Computed values

NbTa4Mo [C2/m, monoclinic] | MACE-MPA-0 (machine-learned potential) | Voigt–Reuss–Hill shear modulus 48.84 GPa | polycrystalline Young's modulus (Hill) 136.2 GPa | ν_VRH 0.394 | polycrystalline longitudinal sound velocity 4.426 km/s | transverse sound velocity v_t of the polycrystalline aggregate 1.850 km/s | Debye temperature from elastic wave velocities 239.1 K
Na2LiAg3C6 [R32, rhombohedral] | r²SCAN | optical constant n at 193 nm 1.425 | k at 193 nm 0.760
C2N4O4S3 [C2/c, monoclinic], ε_biax = -3% in the (001) plane | HSE06+D3 | calculated band gap E_g 2.7 eV
C5Cl3MnO5Sn [P21/c], +2% biaxial strain in the (001) plane, other dimensions held | r²SCAN (remark: doubtful) | directional harmonic mean hole mass ⟨1/m_h*⟩⁻¹ 8.920 m_e
VAu2 [Cmcm, orthorhombic] | GGA-PBEsol (remark: doubtful: the cell's symmetry or starting geometry may have kept it from a lower structure) | average nearest-neighbor distance 2.748 Å | shortest center-to-vertex distance in the V coordination polyhedron 2.754 Å | first-shell V bond distance (max.) 2.836 Å
CaPb2Te3 [C2/m] | GGA-PBEsol | electron band mass 0.16 m_e
Mo4CrW5Co2 [C2/m] | GGA-PBEsol | bulk modulus 279 GPa
Ti3GaC [Pm-3m, cubic] | vdW-DF | calculated band gap E_g 0.0 eV